{"compound": "perovskite SrZrO₃ with 2 substitutional Nb_Zr and 1 V_Sr in 8 formula units", "system": "lowest arrangement found, stress-free, space group P1, pseudocubic axes a ≤ b ≤ c", "method": "DFT-PBEsol", "remark": "not checked against measurements; includes local shifts around the defects", "mean polar displacement of Zr along a [Å]": 0.005, "mean polar displacement of Zr along b [Å]": 0.010, "mean polar displacement of Zr along c [Å]": 0.030}